DFT results

α-cristobalite SiO2(101) with 4.9 single silanols per nm², band of the symmetric Ru-C stretch of CH bonded to two C and Ru (one mode per cell) at the reacting site before the step O-Ru(C5H5)* + H2O → O-Ru(OH)* + CpH (earlier: RuCp2 binds at O-H and loses Cp as CpH), 1.6 nm² cell / DFT (PBEsol) (remark: not checked against measurements; less sure, as it couples to atoms that were held) / surface-normal component of the infrared intensity per cell 8.7 km/mol